{"formula": "gaseous MoCl5(NCO)", "case": "name: pentachloro(isocyanato)molybdenum", "xc": "ωB97M-V//ωB97X-D3(BJ)", "remark": "not checked against measurements", "IE_v [eV]": 10.86}
{"formula": "gaseous IrO2F2", "case": "name: difluorodioxoiridium", "xc": "ωB97M-V//ωB97X-D3(BJ)", "remark": "not checked against measurements; unsure, as CCSD(T) disagrees", "IE_v [eV]": 11.20, "adiabatic electron affinity (EA_a) [eV]": 4.40}
{"formula": "gaseous BCl(OMe)", "case": "name: chloro(methoxo)boron", "xc": "PBE0-D3(BJ)//ωB97X-D3(BJ)", "remark": "not checked against measurements", "IE_v [eV]": 8.44, "adiabatic ionisation energy [eV]": 6.67, "vertical electron affinity (VEA) [eV]": 0.29, "adiabatic electron affinity (EA_a) [eV]": 0.75, "anion vertical detachment energy [eV]": 1.43}
{"formula": "gaseous Ru(PhEt)(cod)", "case": "name: (1,5-cyclooctadiene)(ethylbenzene)ruthenium", "xc": "B2GP-PLYP-D3(BJ)//ωB97X-D3(BJ)", "remark": "not checked against measurements", "IE_v [eV]": 6.98, "adiabatic ionisation energy [eV]": 6.41}
{"formula": "gaseous ZnH(OiPr)", "case": "name: hydrido(isopropoxo)zinc", "xc": "CCSD(T)//ωB97X-D3(BJ)", "remark": "not checked against measurements", "IE_v [eV]": 9.57, "adiabatic ionisation energy [eV]": 9.20}
{"formula": "gaseous NbO(OMe)", "case": "name: methoxooxoniobium", "xc": "CCSD(T)//ωB97X-D3(BJ)", "remark": "not checked against measurements", "IE_v [eV]": 7.10, "adiabatic ionisation energy [eV]": 6.88, "vertical electron affinity (VEA) [eV]": 0.99}
{"formula": "gaseous TiMeF2", "case": "name: difluoro(methyl)titanium", "xc": "CCSD(T)//ωB97X-D3(BJ)", "remark": "not checked against measurements", "IE_v [eV]": 8.80, "adiabatic ionisation energy [eV]": 8.36}
{"formula": "gaseous InMePh", "case": "name: methyl(phenyl)indium", "xc": "CCSD(T)//ωB97X-D3(BJ)", "remark": "not checked against measurements", "IE_v [eV]": 6.82, "adiabatic ionisation energy [eV]": 5.81, "vertical electron affinity (VEA) [eV]": 1.15, "adiabatic electron affinity (EA_a) [eV]": 1.63, "anion vertical detachment energy [eV]": 1.91}